1. InPbSb (space group R3m), cell parameters taken from InSnSb: SOGGA near-Fermi-level density of states (DOS, window half-width ≈ 0.2 eV) 0.464 states/eV per atom